DFT results

| crystal | symmetry | case | method | remark | result |
|---|---|---|---|---|---|
| orthorhombic MgZnO<sub>2</sub> | #26 | uniaxial [100] strain of +1% | DFT (PBEsol) | - | d<sub>max</sub> from O to its first coordination shell 1.985 Å; mean transverse normal strain -0.374 % |
| ZnSnO3 | C2/m | -2% uniaxial strain along [010] | DFT (PBEsol) | - | d<sub>max</sub> from O to its first coordination shell 2.176 Å; mean transverse normal strain 0.650 % |
| monoclinic NiSnNb<sub>2</sub>O<sub>8</sub> | #12 | ε<sub>biax</sub> = +0.5% in the (001) plane | DFT (PBE) | - | d<sub>max</sub> from O to its first coordination shell 2.153 Å; lattice strain perpendicular to the (001) planes -0.328 % |
| orthorhombic NdOCl (neodymium oxychloride) | #67 | uniaxial [100] strain of -1% | DFT (PBE) | - | d<sub>max</sub> from O to its first coordination shell 2.334 Å; mean transverse normal strain 0.372 % |
| Cd2SeSO8 | Pm | -1% biaxial strain in the (001) plane | DFT (PBE) | - | d<sub>max</sub> from O to its first coordination shell 1.691 Å; lattice strain perpendicular to the (001) planes 1.027 % |
| orthorhombic Pb<sub>2</sub>ZrSnO<sub>6</sub> | #38 | ε<sub>biax</sub> = -1% in the (100) plane | r2SCAN meta-GGA | - | d<sub>max</sub> from O to its first coordination shell 2.141 Å; lattice strain perpendicular to the (100) planes 0.635 % |
| GeSi2O6 | C2 | -2% uniaxial strain along [100] | DFT (PBE) | - | d<sub>max</sub> from O to its first coordination shell 1.769 Å; mean transverse normal strain 0.363 % |
| orthorhombic GeHf<sub>2</sub>O<sub>6</sub> | #21 | - | DFT (PBEsol) | - | d<sub>max</sub> from O to its first coordination shell 1.931 Å |
| orthorhombic SnSiO<sub>4</sub> | #31 | ε<sub>biax</sub> = -0.5% in the (001) plane | DFT (PBE) | - | d<sub>max</sub> from O to its first coordination shell 2.108 Å; lattice strain perpendicular to the (001) planes 0.530 % |
| monoclinic In<sub>2</sub>V<sub>2</sub>O<sub>3</sub>S<sub>3</sub> | #5 | ε<sub>biax</sub> = +0.8% in the (001) plane | DFT (PBE) | - | d<sub>max</sub> from O to its first coordination shell 2.146 Å; lattice strain perpendicular to the (001) planes -0.660 % |
| HfO2 | Pca21 | - | DFT (PBEsol) | - | d<sub>max</sub> from O to its first coordination shell 2.223 Å |
| Cu3In2AlO6 | C2/m | at 3 GPa | DFT (PBE) | doubtful: the result may have an error that comes from the set-up or the analysis | d<sub>max</sub> from O to its first coordination shell 2.187 Å |
| NbRuO4 | Cmmm | -1% biaxial strain in the (010) plane | r2SCAN meta-GGA | - | d<sub>max</sub> from O to its first coordination shell 2.035 Å; lattice strain perpendicular to the (010) planes 0.470 % |
| monoclinic Bi<sub>4</sub>Ti<sub>3</sub>O<sub>12</sub> (bismuth titanate) | #12 | ε<sub>biax</sub> = +1.6% in the (001) plane | DFT (PBE) | - | d<sub>max</sub> from O to its first coordination shell 2.898 Å; lattice strain perpendicular to the (001) planes -1.055 % |
| monoclinic GaAlO<sub>3</sub> | #8 | ε<sub>biax</sub> = +2% in the (001) plane | DFT (PBEsol) | - | d<sub>max</sub> from O to its first coordination shell 2.109 Å; lattice strain perpendicular to the (001) planes -1.093 % |
| orthorhombic RuWO<sub>5</sub> | #38 | ε<sub>biax</sub> = +1.5% in the (100) plane | DFT (PBEsol) | - | d<sub>max</sub> from O to its first coordination shell 2.106 Å; lattice strain perpendicular to the (100) planes -0.158 % |
| orthorhombic WVO<sub>4</sub> | #65 | ε<sub>biax</sub> = +1% in the (010) plane | DFT (PBE) | - | d<sub>max</sub> from O to its first coordination shell 2.025 Å; lattice strain perpendicular to the (010) planes -0.405 % |
| orthorhombic SiO<sub>2</sub> (silica) | #74 | ε<sub>biax</sub> = -0.8% in the (100) plane | DFT (PBE) | - | d<sub>max</sub> from O to its first coordination shell 1.622 Å |
| orthorhombic ZrTi<sub>3</sub>O<sub>8</sub> | #21 | ε<sub>biax</sub> = +2.4% in the (010) plane | DFT (PBE) | - | d<sub>max</sub> from O to its first coordination shell 2.103 Å; lattice strain perpendicular to the (010) planes -3.126 % |
| monoclinic WRu<sub>3</sub>O<sub>8</sub> | #12 | ε<sub>biax</sub> = -1.5% in the (010) plane | DFT (PBEsol) | - | d<sub>max</sub> from O to its first coordination shell 2.030 Å; lattice strain perpendicular to the (010) planes 2.685 % |
| orthorhombic GeSiO<sub>4</sub> | #65 | ε<sub>biax</sub> = +1% in the (100) plane | DFT (PBE) | - | d<sub>max</sub> from O to its first coordination shell 1.978 Å; lattice strain perpendicular to the (100) planes -0.345 % |
| orthorhombic WCrO<sub>4</sub> | #65 | uniaxial [001] strain of +0.5% | DFT (PBE) | - | d<sub>max</sub> from O to its first coordination shell 2.018 Å; mean transverse normal strain -0.149 % |
| AlGa2InO8Zn2 | Pm | uniaxial [100] strain of -1.5% | DFT (PBEsol) | - | d<sub>max</sub> from O to its first coordination shell 2.219 Å; mean transverse normal strain 0.565 % |
| orthorhombic Pb<sub>2</sub>ZrTiO<sub>6</sub> (PZT 50/50) | #25 | ε<sub>biax</sub> = -0.75% in the (001) plane | DFT (PBEsol) | - | d<sub>max</sub> from O to its first coordination shell 2.095 Å; lattice strain perpendicular to the (001) planes 1.346 % |